DFT results

Zr$_{2}$HfYN$_{4}$ (#160) by r2SCAN meta-GGA → calculated electronic band gap 0.00 eV
PbIn$_{5}$Sb$_{3}$Te (#1) by r²SCAN+rVV10 → volume per atom 35.7 Å³/atom
Ta$_{2}$Ba$_{2}$O$_{7}$ (#63) by HSE06 hybrid DFT → MFP below which phonons contribute 50% of κ$_{lat}$ at 300 K (HSE06, BTE) 6.5 nm, isotopically pure mean κ$_{L}$ at 300 K (HSE06, BTE) 3.35 W m⁻¹ K⁻¹, Γ$_{4ph}$/Γ$_{total}$ of heat-carrying modes (300 K, BTE, HSE06) 7.7 %
Fe$_{15}$Cr$_{2}$Sm$_{2}$ (#166), (11-23) facet by r2SCAN meta-GGA → surface energy σ 1.87 J/m^2
Mg2P2Se6 (R-3) by HSE06+D3 → ω$_{max}$(Γ) in HSE06 without LO-TO splitting 524 cm-1, fraction of the total IR intensity in the strongest line (HSE06) 57 %, band strength A of the most intense infrared absorption with the HSE06 hybrid functional 638 km/mol per formula unit, summed intensity of all IR-active modes per unit volume with the HSE06 hybrid functional 10.01 km/mol per Å³, HSE06 frequency of the most intense IR mode 230 cm-1
Pt$_{4}$Ni$_{5}$ (#139) by r2SCAN meta-GGA → ρ 15.41 g cm⁻³, formation energy with respect to competing phases 24 meV per atom, atomisation energy per atom 5.21 eV/atom, density of states at the Fermi level 1.22 per eV per atom
scandium(II) oxide (#59) by r²SCAN, with independent particles → optical constant k of the film at 193 nm 0.78, n (film, λ = 193 nm) 2.10, thickness for OD 3 at 193 nm 134 nm
Rh$_{7}$Sr$_{2}$P$_{6}$ (#113) by r²SCAN+rVV10 → heat of formation -1.00 eV/atom